Simulation summary

reaction Ru(acac)3(g) + 9 H2O(g) → Ru(s) + 15 CO(g) + 39/2 H2(g), acac: acetylacetonate | RPBE//rev-vdW-DF2 (remark: this method missed its lab check, putting depositions too far uphill) | E_elec(products) − E_elec(reactants): 20.81 eV | Gibbs free energy change at 200 °C for gaseous reactants and products each at 1 bar: 0.25 eV | Gibbs free energy change at 300 °C for gaseous reactants and products each at 1 bar: -3.07 eV | Gibbs free energy change at 400 °C for gaseous reactants and products each at 1 bar: -6.42 eV
gas-phase reaction MoO2Br2 + SiH3OH → MoO2(OSiH3)Br + HBr, second reactant: a molecular model of a lone silanol, in its smallest model; surface modeled: silica | transition-state theory with Eckart tunneling on PBE0-D3(BJ)//ωB97X-D3(BJ) (remark: not checked against measurements) | log10 of the high-pressure-limit rate constant (cm³ molecule⁻¹ s⁻¹) at 100 °C: -19.5 | log10 of the high-pressure-limit rate constant (cm³ molecule⁻¹ s⁻¹) at 200 °C: -18.5 | log10 of the high-pressure-limit rate constant (cm³ molecule⁻¹ s⁻¹) at 300 °C: -17.8 | log10 of the high-pressure-limit rate constant (cm³ molecule⁻¹ s⁻¹) at 400 °C: -17.3
o-Hf₀.₅Zr₀.₅O₂(100) on a-Al₂O₃, O atom (bonded to 2 Zr at 2.02 to 2.12 Å and 1 Hf at 2.12 Å; 2.1 Å into the orthorhombic Hf0.5Zr0.5O2 from the interface) in a stack | PBEsol ΔSCF on HSE06 geometries (remark: atoms' shifts narrowly missed their lab check; one small model of the interface; the alloy is an ordered stand-in) | O 1s XPS chemical shift referenced to the mean line in the interior of the orthorhombic Hf₀.₅Zr₀.₅O₂: -0.31 eV | initial-state part of the O 1s shift (relative to the mean line inside the orthorhombic Hf0.5Zr0.5O2): -0.39 eV | final-state (screening) part of the O 1s shift (relative to the mean line inside the orthorhombic Hf0.5Zr0.5O2): 0.08 eV
SiH₃OC(CH₃)(CHC(CH₃)(O))(ads) → SiH₂OC(CH₃)(CHC(CH₃)(O))(ads) + H(ads) on Mo(110) | RPBE//rev-vdW-DF2 (remark: not checked against measurements; a lower, chelated state may have been missed) | reaction energy relative to isolated adsorbed species, without coadsorbate interactions: -0.27 eV
Ni(CH2CHCH2)Cp adsorbed on Si-terminated NiSi2(111) | RPBE//rev-vdW-DF2 (remark: the same calculation in rev-vdW-DF2 missed its lab check) | formation energy (against Ni(CH2CHCH2)Cp(g)): -0.45 eV | formation energy, ΔE_form, using solid Ni, CH₄ gas and H₂ gas as references: 10.18 eV
neutral Ne atom interacting with a neutral Lu atom in vacuum, different orbitals for different spins, lowest state found | scalar-relativistic PBE0 (remark: unlike r2SCAN's) | number of unpaired electrons (n_α − n_β) at r = 0.7 Å: 3 | number of unpaired electrons (n_α − n_β) at r = 0.8 Å: 3
D011 Al₃Ni | r²SCAN + Boltzmann transport (remark: this method missed its lab check) | ρ_ph along the a axis at 673 K: 34.7 micro-ohm cm | phonon-limited electrical resistivity along b at 673 K: 29.0 micro-ohm cm | ρ_ph along the c axis at 673 K: 35.6 micro-ohm cm | orientationally averaged phonon-limited resistivity at 673 K: 32.8 micro-ohm cm
clean Si(001)-(2×1) with a subsurface P atom under the reaction site, reaction PH3(g) → PH2* + H* (dissociative adsorption) at the two atoms of one dimer (bare Si and bare Si), 2.36 nm² slab cell | RPBE//r²SCAN+rVV10 (remark: not checked against measurements; the adsorbed state is at another site) | adsorption energy before reaction, E(adsorbed) − E(separated): -0.70 eV
Ta (Im-3m), Ta migration by the vacancy mechanism, path: a nearest-neighbour hop | r2SCAN meta-GGA (remark: the same calculation in PBEsol missed its lab check) | migration volume ΔV_m = ∂E_m/∂P: 0.3 Å3 | strain derivative of the migration barrier for biaxial strain in the (110) plane (tensile positive), minimum over orientations: -39 meV/% | dE_m/dε for in-plane biaxial strain, (110) plane (ε > 0 in tension, max. over orientations): 33 meV/% | strain derivative of the migration barrier for uniaxial stress along [100] (tensile strain positive): -1 meV/%
H interstitial near the amorphous Al₂O₃/amorphous InGaZn₄O₇ interface, 3.9 Å inside a-InGaZn₄O₇ from interface 2, coordinated by 1 O (q = +1) or by 1 In and 1 Zn (q = -1), E_F = E_V of a-InGaZn₄O₇, H₂ molecule reference | HSE06 hybrid DFT (remark: one site in one model; includes a wider rearrangement of the stack; its depth differs with its charge; not checked against measurements) | E_form(q = +1): -2.53 eV
amorphous ternary oxide containing indium and zinc in a mole ratio of 1 to 1, O atom (bonded to 3 Zn; to 1 In and 3 Zn without the defect; 3.11 Å from the defect) at interstitial H (charge -1; as a hydroxyl; nearest metals Zn at 2.7 Å, In at 2.7 Å, In at 2.8 Å, Zn at 2.8 Å and In at 3.0 Å) | r2SCAN meta-GGA (remark: not checked against measurements; a learned potential made the glass; it may ionize in a larger cell; metals trap two of the electrons, and in HSE06 such forms are almost never as stable as charge +1; includes a lasting rearrangement of the glass; without the cell's charged background, about 0.2 eV higher per unit of positive charge; with the core hole its sign may differ) | initial-state O 1s core-level shift (CLS) from the mean O binding energy in the defect-free film: -0.14 eV | O 1s binding energy shift without final-state effects, relative to the same atom in the absence of the defect: -0.21 eV
transition state of the gas-phase reaction HfCpCl3 + SiH3OSiOSiH3 → Hf(SiCl(OSiH3)2)CpCl2, singlet path, step 1 of 2; second reactant: a molecular model of a twofold Si, which is a silylene; surface modeled: silica | ωB97X-D3(BJ) (remark: another of the model's groups binds in the highest saddle, which may lie too low) | imaginary frequency magnitude: 72 1/cm | hafnium–oxygen interatomic distance for the additional bond joining the reactants: 2.26 angstrom | MBO(Hf–O) for the additional bond between reactants 1 and 2: 0.36 | Hirshfeld charge of the first reactant fragment: 0.06 e
loss of one I atom from adsorbed SiI₃N(CH₃)₂ to the surface, forming SiI₂N(CH₃)₂* and I*, on Si-terminated WSi₂(112) in the tetragonal phase | rev-vdW-DF2 | d(Si–I) at the transition state for the bond being cleaved: 2.83 angstrom | ν_imag of the transition state (magnitude, slab frozen): 50 1/cm | q_Bader(ads) at the TS: -0.57 e | zero-point energy correction to the forward activation energy: -0.03 eV
TiF₄ + H₂O₂ → Ti(OOH)F₃ + HF (gas-phase protonolysis) | transition-state theory with Eckart tunneling on PBE0-D3(BJ)//ωB97X-D3(BJ) (remark: the same calculation in ωB97M-V missed its lab check on rates) | log10 of the high-pressure-limit rate constant (cm³ molecule⁻¹ s⁻¹) at 100 °C: -18.1 | log10 of the high-pressure-limit rate constant (cm³ molecule⁻¹ s⁻¹) at 200 °C: -17.3 | log10 of the high-pressure-limit rate constant (cm³ molecule⁻¹ s⁻¹) at 300 °C: -16.7 | log10 of the high-pressure-limit rate constant (cm³ molecule⁻¹ s⁻¹) at 400 °C: -16.2
Ba-substituted perovskite SrTiO₃ (1 Ba on Sr sites per 4 formula units), (111) film clamped to the lattice of SrRuO3, space group Pm | DD-PBE0 on r²SCAN+rVV10 geometries (remark: not checked against measurements; for one orientation of the dopants) | computed energy gap: 3.43 eV
Nd-substituted m-phase ZrO₂ (P21/c) with a Nd cation fraction of 18.8% and a compensating O-vacancy fraction of 4.69%, zero stress, one Zr₂₆Nd₆O₆₁ special quasirandom structure (SQS) | r²SCAN+rVV10 (remark: not checked against measurements) | shortest edge length of the pseudo-cubic unit cell: 5.218 angstrom | intermediate pseudocubic lattice parameter: 5.275 angstrom | longest pseudocubic lattice constant: 5.348 angstrom
amorphous InGaZnO_x (In/Ga/Zn molar ratio 5/1/3), O atom (bonded to 3 In and 1 Zn; to 3 In without the defect; 3.92 Å from the defect) at an O vacancy (charge 0; the missing O was bonded to 2 In, 1 Ga and 1 Zn; nearest metals Ga at 1.8 Å, In at 2.1 Å, In at 2.1 Å, Zn at 2.5 Å and Ga at 3.5 Å) | HSE06 on r²SCAN geometries (remark: such values missed their lab check; a learned potential made the glass) | ¹⁷O quadrupolar coupling constant C_Q: -2.66 MHz
neutral F atom interacting with a neutral Cu atom in vacuum, lowest electronic state found, head-on collision, vs. center-of-mass energy | scalar-relativistic MP2 (remark: not checked against measurements) | closest-approach distance at 1000 eV: 0.3987 angstrom | closest-approach distance at 3000 eV: 0.2562 angstrom
Ti-doped m-ZrO₂ (P21/c), 6.25 cat% Ti, epitaxial constraint: polar phase (001), biaxial strain +2%, orientation of lowest energy for this phase, 1 SQS, Zr₃₀Ti₂O₆₄ | HSE06 on r²SCAN+rVV10 geometries (remark: not checked against measurements) | energy referenced to the polar Pca21 film: -91.8 meV per formula unit
silanol-terminated SiO₂ (α-cristobalite, (101) face) with 4.9 single ≡Si–OH sites per nm², Hf atom (in a molecule with no bond to the surface; bonded to 4 N) of intact adsorbed Hf(NEtMe)4, surface coverage 0.61 nm⁻² | HSE06 ΔSCF on r²SCAN+rVV10 geometries (remark: not checked against measurements; at best metastable, as a reacted form is lower; less sure for a transition metal in a compound) | Hf 4f7/2 XPS chemical shift vs. Hf bonded to 4 N in TEMAHf vapor: 0.23 eV
the gas-phase ion-pair formation e⁻ + WF4(OH) → WF4⁺ + OH⁻ + e⁻ | B2GP-PLYP-D3(BJ)//ωB97X-D3(BJ) (remark: not checked against measurements) | E_th (thermochemical, 0 K): 11.23 eV
Hf₀.₅Zr₀.₅O₂:(Ga,Ta) in the polar Pca2₁ phase, on 12.5% and 12.5% of cation sites respectively, zero stress, single Hf₁₂Zr₁₂Ga₄Ta₄O₆₄ SQS cell, homogeneous polarization switching with polar and spacer layers interchanged | GGA-PBEsol (remark: the same calculation in r2SCAN+rVV10 missed its lab check; another path to the same state is lower; real films switch at far lower fields) | intrinsic coercive field from the maximum slope of the switching path, forward: 7.3 MV/cm | intrinsic E_c from the steepest slope of the path (backward): 6.1 MV/cm
clean NiSi(010) surface (indexed in Pnma with b as the shortest axis), Br atom (bonded to Si of the surface) of reacted HBr (split into Br (on Si) and H (on Si)), surface coverage 0.89 nm⁻² | RPBE ΔSCF on r²SCAN+rVV10 geometries (remark: its lab check passed, but had no case like this; the thin slab distorts; the surface is metastable, as it has a lower form; other products may be lower) | Br 3d5/2 XPS peak position on a Fermi-referenced binding-energy scale calibrated with one measured line: 68.87 eV
amorphous InGaZnO₄ quenched at 3 K/ps, O atom (bonded to 1 In, 1 Ga and 1 Zn; 3.11 Å from the defect) at interstitial H (charge +1; as a hydroxyl; nearest metals Zn at 2.4 Å, In at 2.6 Å, In at 2.7 Å, Zn at 2.9 Å and Zn at 3.0 Å) | r2SCAN meta-GGA (remark: such values missed their lab check; a learned potential made the glass) | ¹⁷O quadrupolar coupling constant C_Q: 4.09 MHz | EFG asymmetry parameter η: 0.82
O₂ as a molecular interstitial in an amorphous oxide with cation composition Ga:Zn = 1:5, site next to a void, relaxing at q = 0 to triplet O₂ with one O–Zn bond of 2.38 Å and no metal bond on the other O | DD-PBE0 (remark: a learned potential made the glass; not checked against measurements, and a related check on crystals missed; one site in one model) | trap depth E_c − E_t (-1/0): 1.70 eV
monoclinic ZrO₂(-111), hydroxylated (4.5 bridging OH per nm²), bis(ethylcyclopentadienyl)ruthenium adsorbed on a full inhibitor layer of butylphosphonic acid (bound by BuPO3H2 + OH* → PC4H10O3* + H2O; 4.5 per nm²), less one molecule per cell,, lateral cell area: 1.33 nm² | transition-state theory on rev-vdW-DF2//r²SCAN+rVV10 (remark: not checked against measurements; the reference layer relaxed to a lower form; with estimated vibrations) | Arrhenius parameter E_a of molecular desorption at 250 °C: 0.78 eV | log10 of the rate coefficient for molecular desorption in s⁻¹ at 150 °C: 8.9 | log10 of the rate coefficient for molecular desorption in s⁻¹ at 250 °C: 10.7 | log10 of the rate coefficient for molecular desorption in s⁻¹ at 350 °C: 11.9
wurtzite zinc oxide (P6₃mc), Hf(Zn) center, defects of charge +2 at 1×10²⁰ cm⁻³, no scattering by free electrons or holes, mean over crystal directions | HSE06 (partly with r²SCAN force constants) + T-matrix and Boltzmann transport (remark: the same calculation in r2SCAN missed its lab check on dopants that give free carriers; the defect's scattering is probably a little low; the change in the bonds probably reaches beyond the atoms calculated) | 300 K lattice thermal conductivity with phonon MFPs boundary-limited to 20 nm: 8.53 W m-1 K-1 | 300 K lattice thermal conductivity with phonon MFPs boundary-limited to 100 nm: 14.2 W m-1 K-1 | 300 K lattice thermal conductivity with phonon MFPs boundary-limited to 1000 nm: 20.4 W m-1 K-1
clean (0001) surface of cobalt, reaction MoOCl4 → MoOCl3* + Cl*, 0.84 nm² slab cell, gas phase at 10 Pa | transition-state theory on optB88-vdW//r²SCAN+rVV10 (remark: r2SCAN+rVV10 missed its lab check on sticking probabilities; a lower path may exist; its electronic state is in doubt; the adsorbed molecule has a nearly broken bond; with estimated vibrations) | Arrhenius activation energy at 250 °C, relative to the adsorbed state: 0.21 eV | log10 k_fwd (k_fwd in s⁻¹, adsorbed reactant) at 250 °C: 10.4 | log10 of the one-way (forward) rate per site in s⁻¹ at 250 °C, with no reverse reaction: 4.2
MgCl2(10-14), reaction Mg(acac)* + Cl* + Hacac(g) → Mg(acac)2* + HCl(g) at a top Mg atom (originally bonded to 5 Cl), 1.56 nm² cell | rev-vdW-DF2//r²SCAN+rVV10 (remark: not checked against measurements) | reaction energy of ligand uptake: -0.20 eV
native oxide of Co metal (wurtzite CoO(0001) model, 5.7 bridging OH groups per nm²), reaction [C2H3O2]* + MoCl5 → Cl* + [C2H3O2]MoCl4* at a full inhibitor layer of acetic acid (bound by AcOH + OH* → C2H3O2* + H2O; 5.7 per nm²), less one molecule per cell,, lateral cell area: 1.40 nm² | HSE06-D3(BJ)//r²SCAN+rVV10 (remark: not checked against measurements; from a constrained structure, not a true saddle; its electronic state is in doubt) | transition-state energy referenced to the reactants at infinite separation: -0.30 eV | activation energy E_a referenced to the adsorbed state: 0.47 eV
Heusler ScCu2In (Fm-3m) | r2SCAN meta-GGA (remark: not checked against measurements) | ρ₀λ product (constant mean free path approximation): 13.5 ×10⁻¹⁶ Ω m²
acetylacetone (enol) adsorbed on bare Si(100), with buckled dimers (p(2×2)), adsorbed without dissociation, 0.85/nm² | RPA+rSE@PBEsol//r²SCAN+rVV10 (remark: the same calculation in CCSD(T)-corrected RPA+rSE missed its lab check; at best metastable, as a reacted form is lower in r2SCAN+rVV10) | adsorption energy E_ads (negative = exothermic): -2.66 eV